DFT-r2SCAN predicts that the (100) surface of Cs2LuGaO4 (space group Cc) has a surface formation energy of 0.56 J m⁻².